Simulation summary

Cd4BeSTe4 (space group R3m) by PET-OMAD-S (machine-learned potential) -> volume 30 Å³/atom
Ti6O (space group P-31c), +2% biaxial strain in the (0001) plane, other dimensions held by r2SCAN-L -> density of states within about 0.4 eV of the Fermi level 0.875 states/eV per atom
HfSSe (space group P2) by r2SCAN+D3(BJ) -> formation energy -1.3 eV/atom
Cd$_{5}$SnSe$_{4}$Te$_{2}$ (space group Pmm2) by PET-OMAD-S (machine-learned potential) -> formation energy -0.2 eV/atom